At the r²SCAN level, ZnCu (P4/nmm, no. 129) shows a total DOS at the Fermi energy of 0.266 per eV per atom. According to HSE06, SnHfO4 (Cmmm, no. 65) has a calculated electronic band gap of 4.2 eV. According to r²SCAN, Ca2CN2Cl2 (C2/m, no. 12) has a density of 2.48 g/cc, an energy relative to competing phases of -21 meV/atom and a cohesive energy E_c of 5.20 eV per atom. At the HSE06 level, ScRb3As2 (Ibam, no. 72) shows a calculated electronic band gap of 1.3 eV.